DFT results

XeF2 adsorbed on Si(100)-(2×1), with one F on each dimer atom, coverage 0.85 per nm², intact
functional: r2SCAN+rVV10
remark: at best metastable, as a reacted form is lower in r2SCAN+rVV10
closest nonbonded contact between adsorbate F and surface Si: 2.94 Å
maximum change in Xe–F bond length upon adsorption: 0.065 Å